[ωB97M-V/SMD//B3LYP-D4] the aqueous cleavage of the Si-O bond of Si(OH)3-OSi(OH)3 (a cluster model of SiO2) by HF, 1 further explicit water, etchant at 1 mol/L, associative path (remark: this method missed its lab check): electronic energy of the reactant complex relative to the separated reactants = -33.7 kJ/mol, electronic energy of the first transition state relative to the separated reactants (Si-F forms and H transfer) = 7.6 kJ/mol, electronic energy of the first intermediate relative to the separated reactants (adduct) = -22.6 kJ/mol, electronic energy of the second transition state relative to the separated reactants (H transfer) = -22.1 kJ/mol, electronic energy of the second intermediate relative to the separated reactants (adduct) = -41.9 kJ/mol, electronic energy of the third transition state relative to the separated reactants (2 H transfers) = -6.0 kJ/mol
[ωB97M-V/SMD//B3LYP-D4] HF-mediated Hf–O bond scission in the HfO2 model cluster Hf(OH)3-OHf(OH)3 in water, 6 further explicit waters, etchant at 1 mol/L, a path on which the metal first binds the new group (remark: this method missed its lab check; includes the metal's uptake of water; the metal may hold too few waters; forms with a further bridge, which can be much lower, were left out): electronic energy of the reactant complex relative to the separated reactants = -225.9 kJ/mol, electronic energy of the first transition state relative to the separated reactants (Hf-F forms) = -199.7 kJ/mol, electronic energy of the intermediate relative to the separated reactants (with the bond whole and a new group other than water on the metal) = -264.7 kJ/mol, electronic energy of the second transition state relative to the separated reactants (Hf-O breaks) = -206.2 kJ/mol, electronic energy of the product complex relative to the separated reactants = -232.1 kJ/mol
[ωB97M-V/SMD//B3LYP-D4] H2PO4⁻-induced Si–O scission of Si(NH2)(OH)2-OSiH3 (SiON cluster model) in water, 3 further explicit waters, etchant at 1 mol/L, associative path (remark: this method missed its lab check): electronic energy of the reactant complex relative to the separated reactants = -57.1 kJ/mol, electronic energy of the first transition state relative to the separated reactants (Si-O forms and H transfer) = -37.0 kJ/mol, electronic energy of the intermediate relative to the separated reactants (adduct) = -110.7 kJ/mol, electronic energy of the second transition state relative to the separated reactants (Si-O breaks and H transfer) = -35.4 kJ/mol, electronic energy of the product complex relative to the separated reactants = -37.2 kJ/mol
[ωB97M-V/SMD//B3LYP-D4] Hf–O bond cleavage in HfF3-OHf(OH)3 (a cluster model of HfO2) by HF2⁻ in aqueous solution, 3 further explicit waters, etchant at 1 mol/L, a path on which the metal first binds the new group (remark: this method missed its lab check; includes the metal's uptake of water; the metal may hold too few waters; forms with a further bridge, which can be much lower, were left out): electronic energy of the reactant complex relative to the separated reactants = -184.5 kJ/mol, electronic energy of the first transition state relative to the separated reactants (Hf-F forms and H transfer) = -170.0 kJ/mol, electronic energy of the first intermediate relative to the separated reactants (with the bond whole and a new group other than water on the metal) = -267.1 kJ/mol, electronic energy of the second transition state relative to the separated reactants (Hf-F forms and H transfer) = -225.2 kJ/mol, electronic energy of the second intermediate relative to the separated reactants (with the bond whole and a new group other than water on the metal) = -296.7 kJ/mol, electronic energy of the third transition state relative to the separated reactants (Hf-O breaks) = -245.3 kJ/mol
[ωB97M-V/SMD//B3LYP-D4] the aqueous cleavage of the Si-C bond of SiF3-CH2Si(OH)3 (a cluster model of SiC or SiCO) by F⁻, 3 further explicit waters, etchant at 1 mol/L, associative path (remark: this method missed its lab check): electronic energy of the reactant complex relative to the separated reactants = -59.4 kJ/mol, electronic energy of the first transition state relative to the separated reactants (Si-O forms and H transfer) = -26.0 kJ/mol, electronic energy of the first intermediate relative to the separated reactants (adduct) = -74.3 kJ/mol, electronic energy of the second transition state relative to the separated reactants (Si-F forms and 3 H transfers) = -24.1 kJ/mol, electronic energy of the second intermediate relative to the separated reactants (adduct) = -80.0 kJ/mol, electronic energy of the third transition state relative to the separated reactants (Si-C breaks and H transfer) = 25.6 kJ/mol
[ωB97M-V/SMD//B3LYP-D4] aqueous oxidation of the Ge-H bond of GeH2(GeH3)-H (a cluster model of germanium) by H2O2 with F⁻, 3 further explicit waters, etchant at 1 mol/L, its parts already together, one-step oxidation (remark: this method missed its lab check): electronic energy of the reactant complex relative to the separated reactants = -20.0 kJ/mol, electronic energy of the product complex relative to the separated reactants = -396.7 kJ/mol
[ωB97M-V/SMD//B3LYP-D4] aqueous cleavage of the Si-Ge bond of SiH2-Ge on an edge of a ten-atom cage cut from silicon and capped with H, as on a (100) face, with Si elsewhere (a cluster model of SiGe) by OH⁻, 3 further explicit waters, etchant at 1 mol/L, direct path with no adduct (remark: this method missed its lab check): electronic energy of the reactant complex relative to the separated reactants = -27.2 kJ/mol, electronic energy of the first transition state relative to the separated reactants (Si-O forms, Si-Ge breaks and H transfer) = -5.5 kJ/mol, electronic energy of the intermediate relative to the separated reactants (with the bond broken and a new group on the center) = -71.9 kJ/mol, electronic energy of the second transition state relative to the separated reactants (H transfer) = -34.6 kJ/mol, electronic energy of the product complex relative to the separated reactants = -98.6 kJ/mol
[ωB97M-V/SMD//B3LYP-D4] the aqueous cleavage of the Si-H bond of SiH2(OH)-H by F⁻, 3 further explicit waters, etchant at 1 mol/L, associative path (remark: this method missed its lab check): electronic energy of the reactant complex relative to the separated reactants = -40.9 kJ/mol, electronic energy of the first transition state relative to the separated reactants (Si-F forms) = -27.6 kJ/mol, electronic energy of the first intermediate relative to the separated reactants (adduct) = -35.1 kJ/mol, electronic energy of the second intermediate relative to the separated reactants (with the bond broken and a new group on the center) = 28.2 kJ/mol, electronic energy of the third transition state relative to the separated reactants (H transfer) = 37.6 kJ/mol, electronic energy of the product complex relative to the separated reactants = -85.8 kJ/mol